First-principles data

Task: estimate the DFT (LDA) result for the (110) surface of tetragonal titanium tantalum germanide Ti₂TaGe [P4/mmm] (11.7 Å thick).
Answer: density of states within about 0.2 eV of the Fermi energy 1.012 states/eV per atom

Task: estimate the DFT-HSE06 result for the (001) surface of HfZrSn [P4/nmm] (7.9 Å film).
Answer: density of states within about 0.2 eV of the Fermi energy 0.394 states/eV per atom

Q: What does DFT (LDA) give for a neutral Cl vacancy (VCl) (site 2 of 2) in orthorhombic potassium thallium chloride K₂TlCl₃ [Immm] (30-atom cell, chemical potentials of the pure elements) (remark: doubtful: it includes the strain energy of another functional's geometry)?
A: The defect formation enthalpy ΔH_f is 4.15 eV.

Task: estimate the MS0 result for a Cr atom occupying a Cu lattice site (CrCu) in stannite Cu₂CdGeTe₄ (sublattice concentration 1/8) (remark: doubtful: it includes the strain energy of another functional's geometry).
Answer: substitution energy E_sub 0.61 eV

Task: estimate the DFT-PBEsol result for tetragonal Ni-Mn-Fe compound Ni₄Mn₃Fe [I4/mmm].
Answer: Hill-averaged shear modulus G_H 53.84 GPa, modulus of elasticity (Hill average) 143.9 GPa, maximum phonon frequency at Γ (simulation cell) 318.5 cm-1, Poisson's ratio (Voigt–Reuss–Hill average) 0.337, isotropic aggregate V_P 5.161 km s⁻¹ and transverse sound velocity v_t of the polycrystalline aggregate 2.561 km s⁻¹

Task: estimate the vdW-DF3-opt1 result for a (100) film of Pb4CdTe5 (about 8 Å thick ({322} on the underlying cubic axes), with S for the outermost Te).
Answer: ionisation energy 4.75 eV

Task: estimate the DFT-HSE06 result for the (010) surface of monoclinic strontium tungsten oxide SrW₂O₆ [C2/m] (17.6 Å thick).
Answer: γ_surf 0.89 J/m²

Q: What does DFT-r2SCAN give for the (100) surface of orthorhombic calcium ferrate(IV) [Pnma] (5.3 Å thick)?
A: The conduction band minimum below the vacuum level is 5.32 eV.

Q: What does DFT-PBEsol give for a neutral Zn vacancy (site 1 of 4) in Mg3HgZn4Te8 [P3m1] (48-atom cell) (remark: doubtful: the moment doesn't fit the electron count, so bands are partly filled on this k-mesh)?
A: The net magnetic moment of the simulation cell (spin only) is 1.332 μ_B and the largest local magnetic moment (spin contribution) is 0.152 μ_B.

Q: What does HISS+SOC give for an ultrathin sheet of orthorhombic WMoS₃Se [Pmc2₁] (3 layers thick) (remark: doubtful)?
A: The conduction band minimum below the vacuum level is 5.01 eV.

Q: What does PET-OMAD-S (machine-learned potential) give for the (112̄0) surface of trigonal In₃GaPAs₃ [P3m1] (6.3 Å thick)?
A: The γ_surf is 0.54 J/m².

Q: What does MS-B86bl give for the (101̄1) surface of hexagonal U-Hg compound UHg₂ [P6/mmm] (9.8 Å thick)?
A: The theoretical band-gap energy is 0.00 eV.